DFT results

## GaAlN₂ (P3m1, No. 156), P3m1 order with 33% unlike pairs
PBE results
remark: doubtful: it includes the strain energy of another functional's geometry
enthalpy of formation: -0.95 eV per atom

## ErDyMnB₂ (Pnma, No. 62)
PBE results
enthalpy of formation: -0.09 eV per atom

## MgAs2O6 (Cmmm)
PBEsol results
enthalpy of formation: -1.59 eV per atom

## TiO2 (I4/m)
r²SCAN results
remark: doubtful: it includes the strain energy of another functional's geometry
enthalpy of formation: -3.29 eV per atom
expt.: TiO2 (phase not stated): formation enthalpy = -944.7 kJ/mol (298 K)

## Sr2ScCoO5 (Ima2)
PBE+U results
enthalpy of formation: -2.92 eV per atom

## SmNdFe17 (R3m)
PBE results
enthalpy of formation: 0.03 eV per atom

## Zr2Si4CGe5 (P3m1)
PET-OMat-S (machine-learned potential) results
enthalpy of formation: 0.27 eV per atom

## InLiO (P4/mmm, No. 123)
PBE results
enthalpy of formation: -1.11 eV per atom